PBE+D3(BJ) predicts that a neutral O interstitial (O_i) in β-trisilicon tetranitride (N-rich case, periodic cell with 28 atoms) (remark: doubtful: it includes the strain energy of another functional's geometry) has a formation energy of 1.54 eV.
PET-OMAD-S (machine-learned potential) gives a neutral Si vacancy in TiSiGe [P2/c] (24-atom cell, from the pure elements) a formation energy of 2.12 eV.
SevenNet-0 (machine-learned potential) gives a neutral Sc-on-Y antisite defect (ScY) (site 3 of 3) in GaSc2Y3N6 [P3m1, No. 156] (36-atom supercell, referenced to the pure elements) a formation energy of -0.55 eV.
r²SCAN predicts that a neutral Se vacancy in Tl3AsSe3 [R3m] (28-atom cell, from the pure elements) has a formation energy of 1.59 eV.
GGA-PBE predicts that a neutral Se vacancy defect (VSe) in spinel MnSc2Se4 (28-atom supercell, referenced to the pure elements) has a formation energy of 3.43 eV.
SevenNet-0 (machine-learned potential) gives a neutral Pd-on-Ni antisite defect (PdNi) in Ni2Pd [P-3m1, No. 164] (Ni-rich case, periodic cell with 27 atoms) a formation energy of -0.17 eV.
revPBE+D3(BJ) gives a neutral native Au interstitial (Au_i) in In2Ag9Au [P4/mmm, No. 123] (24-atom supercell, referenced to the pure elements) (remark: doubtful: it includes the strain energy of another functional's geometry) a formation energy of 3.71 eV.
GGA-PBE gives a neutral S-on-Se antisite defect (SSe) in PtSnS2Se2 [P2/m, No. 10] (24-atom supercell, referenced to the pure elements) (remark: doubtful: it includes the strain energy of another functional's geometry) a formation energy of -0.12 eV.
GGA-PBE gives a neutral Mg vacancy defect (VMg) in ZnMgO2 [R-3m, No. 166] (32-atom supercell, referenced to the pure elements) a formation energy of 7.33 eV.
GGA-PBEsol gives a neutral In-on-Sc antisite defect (InSc) (site 2 of 2) in Sc4InYN6 [Cmmm, No. 65] (24-atom supercell, referenced to the pure elements) (remark: doubtful: it includes the strain energy of another functional's geometry) a formation energy of 4.65 eV.
GGA-PBEsol gives a neutral Mg vacancy defect (VMg) in ScMgB4 [Pmmm, No. 47] (24-atom supercell, referenced to the pure elements) a formation energy of 2.96 eV.
GGA-PBE predicts that a neutral Sn vacancy defect (VSn) in cubic tin monotelluride (Te-rich case, periodic cell with 32 atoms) has a formation energy of 0.47 eV.
GGA-PBE gives a neutral Ru vacancy in B20 RuGe [P213] (32-atom cell, Ge-rich) a formation energy of 0.15 eV.
SCAN gives a neutral O vacancy in rutile SnO2 [P42/mnm] (24-atom cell, Sn-rich) (remark: doubtful: it includes the strain energy of another functional's geometry) a formation energy of 1.85 eV.
PET-OMat-S+D3(BJ) (machine-learned potential) gives a neutral W vacancy defect (VW) in MoWSe4 [P-3m1, No. 164] (36-atom supercell, referenced to the pure elements) a formation energy of 4.26 eV.
r²SCAN predicts that a neutral Li interstitial in Ge3Si [P3m1] (36-atom cell, Ge-rich) has a formation energy of 0.21 eV.
revPBE predicts that a neutral H interstitial (H_i) in rutile molybdenum(IV) oxide (O-rich case, periodic cell with 24 atoms) (remark: doubtful: it includes the strain energy of another functional's geometry) has a formation energy of 0.79 eV.
SevenNet-0+D3(BJ) (machine-learned potential) predicts that a neutral O vacancy defect (VO) (next to 1 Al) in SnAl2CdO6 [P-3m1, No. 164] (30-atom supercell, referenced to the pure elements) has a formation energy of 2.47 eV.
SevenNet-l3i5+D3(BJ) (machine-learned potential) gives a neutral As-on-P antisite defect (AsP) in Al2AsP [P-4m2, No. 115] (32-atom supercell, referenced to the pure elements) a formation energy of 0.29 eV.
r²SCAN predicts that a neutral Ga vacancy in GaNbS2Se2 [Pm] (24-atom cell, from the pure elements) (remark: doubtful: it includes the strain energy of another functional's geometry) has a formation energy of 2.42 eV.
SevenNet-0 (machine-learned potential) predicts that a neutral Mg vacancy defect (VMg) (site 5 of 5) in ZnMg5O6 [Cm, No. 8] (36-atom supercell, referenced to the pure elements) has a formation energy of 7.19 eV.
SevenNet-l3i5 (machine-learned potential) gives a neutral C vacancy defect (VC) in HfZrCN [P4/mmm, No. 123] (32-atom supercell, referenced to the pure elements) a formation energy of 1.37 eV.
MACE-MPA-0 (machine-learned potential) gives a neutral P-on-As antisite defect (PAs) (site 1 of 2) in Ga3PAs2 [P3m1, No. 156] (biaxially strained by -0.75% in the (0001) plane ({111} in cubic notation), cell of 24 atoms, elemental reference states) a formation energy of -0.21 eV.
r²SCAN predicts that a neutral P vacancy defect (VP) (next to 6 Ru and 3 Zr) in ZrRuP (zirconium ruthenium phosphide) [P31m, No. 157] (27-atom supercell, referenced to the pure elements) has a formation energy of 2.16 eV.